Compound & Symmetry & Case & Method & Relative energy taking the R-3m atomic ordering with 43% unlike-species pairs as zero [meV atom⁻¹] \\
\hline
rhombohedral Mg$_{4}$O$_{7}$Zn$_{3}$ & R-3m, No. 166 & ordering with R-3m symmetry, 29% of pairs unlike & rigid-ion Morse (force field) & 0.135 \\